At the PBEsol ΔSCF on r2SCAN geometries level, S-site Cl neighboring Mo-site Re (Cl_S–Re_Mo) in 2H-MoS₂ (No. 194) (2H polytype, at the measured lattice, charge 0, atom: Mo with 5 S at 2.39 to 2.41 Å and 1 Cl at 2.49 Å, 2.5 Å from the defect) (remark: such values missed their lab check, which had only other elements) shows a Mo 3d binding energy shift with respect to the pristine bulk of 0.07 eV.